DFT results

1. Y3PdAg2 (P4/mmm): DFT-r2SCAN lowest optical phonon frequency at Γ (imaginary shown as negative) 57.45 1/cm
2. trigonal Hf2Ru3Sn (#164): DFT-r2SCAN calculated smallest valence-to-conduction band gap at the same k-point 0.470 eV
3. AgInCl4 (I-4), at 3 GPa: DFT (LDA) V/N 23 Å^3/atom
4. tetragonal Cs2ZrBr5I (#107): rev-vdW-DF2 enthalpy of formation -1.9 eV/atom
5. monoclinic RbK2NaI4 (#10): DFT-PBEsol V/N 42 Å^3/atom
6. monoclinic SrCaAl4O8 (#6): DFT-PBEsol enthalpy of formation -3.1 eV/atom
7. tetragonal AgSc2In (#123): HSE12 calculated bandgap 0.0 eV
8. tetragonal Cr2Zn (#139): DFT-PBEsol (remark: not the ground state; doubtful) lowest optical phonon frequency at Γ (imaginary shown as negative) 88.51 1/cm
9. tetragonal Ti2MoAu (#123): DFT-r2SCAN N(E) within ~0.2 eV of E_F 0.799 states/eV per atom, mean magnitude of the group velocity on the Fermi surface 3.385 10⁵ m/s, polarization-averaged intraband plasma energy 4.395 eV, unscreened plasma energy in the basal plane 4.543 eV, free-carrier plasma energy in the c direction 4.085 eV, ρ × λ (directional average) 10.52 10⁻¹⁶ Ω m²
10. orthorhombic ZnCd2S3 (#36): DFT-HSE06 calculated bandgap 2.5 eV
11. tetragonal BaPdSiGe2 (#107), +3% biaxial strain in the (100) plane, other dimensions held: DFT-PBEsol N(E) within ~0.2 eV of E_F 0.397 states/eV per atom, strain energy per atom 20.30 meV/atom, average in-plane stress (tensile positive) 4.859 GPa
12. tetragonal MnInAl2 (#139): HISS total magnetic moment per atom 1.0 μB per atom
13. rhombohedral Pb3Sc4O9 (#148): DFT-PBEsol enthalpy of formation -2.6 eV/atom
14. hexagonal Pt5In (#189), +0.8% biaxial strain in the (0001) plane: DFT-HSE06 V/N 16 Å^3/atom
15. cubic Cs2SrOsO6 (#225): rSCAN calculated bandgap 1.4 eV
16. Mg4AsPN6 (Cm): DFT-PBEsol effective mass of electrons 0.33 m0
17. HfPdZnSi2 (I-4m2): LAK enthalpy of formation -0.4 eV/atom
18. tetragonal ordered In0.75Ga0.25As (#115): DFT-PBEsol (remark: without LO-TO splitting) highest phonon wavenumber at q = 0 (without LO–TO splitting) 239 1/cm
19. trigonal ordered Cd0.875Hg0.125Te (#156): DD-PBE0 calculated bandgap 1.0 eV
20. trigonal BaPbWO6 (#149): DFT-r2SCAN enthalpy of formation -2.1 eV/atom
21. AlLuO3 (P-6m2): DFT-PBEsol ε_s 11 [lab value: AlLuO3 (orthorhombic, Pnma): static permittivity 12 (film, accumulation capacitance)]
22. rhombohedral potassium hexafluorotantalate (#148): DFT-HSE06 (remark: doubtful: it includes the strain energy of another functional's geometry) enthalpy of formation -3.4 eV/atom
23. orthorhombic SnGe5 (#44), +4.5% biaxial strain in the (010) plane, other dimensions held: DFT-HSE06 strain energy per atom 45.70 meV/atom, average in-plane stress (tensile positive) 5.923 GPa
24. wurtzite CdS (P63mc): WC calculated bandgap 1.0 eV [lab value: band gap 2.42 eV (hexagonal)]